DFT results

When an Al substitutional on Sn in tetragonal AuInSn (space group P4$_2$/mmc, no. 131) (site fraction 1/8) is calculated with r2SCAN+SOC (remark: doubtful), the substitutional energy is -0.35 eV.

We ran rev-vdW-DF2 on an In substitutional on Sn (site 1 of 3) in tetragonal Ir$_5$Sn$_7$ (space group I4mm, no. 107) (site fraction 1/21) (remark: doubtful: it includes the strain energy of another functional's geometry) and found that its substitutional energy is 0.18 eV.

When a Ge substitutional on Ga (site 3 of 5) in orthorhombic InGa$_5$As$_4$Sb$_2$ (space group Pmm2, no. 25) (site fraction 1/10) is calculated with r²SCAN, the substitutional energy is 1.37 eV.

When a Pb substitutional on Sn in ζ-Cu$_{10}$Sn$_3$ (space group P6$_3$/m, no. 176) (site fraction 1/6) is calculated with BEEF-vdW (remark: doubtful: it includes the strain energy of another functional's geometry), the substitutional energy is 0.80 eV.